Computed values

Formula & Space group & Theory & Calculated band gap E_g [eV] \\
\hline
La₂Sb₄O₈BrCl & I4/mmm, No. 139 & DFT-HSE06 & 1.30 \\
YSc4N5 & I4/m & WC & 0.00 \\